Calculated properties

tetragonal Pt5HfSb in P4/mmm, tetragonal | r2SCAN | CIE 1976 lightness: 82 | CIE 1976 a* coordinate: -3 | b* value: -6 | chroma in the CIE L*a*b* colour space: 6